Calculated properties

According to MACE-MPA-0 (machine-learned potential), Fe3Ni2 intermetallic (R-3m, no. 166) has a formation energy of 0.0 eV/atom.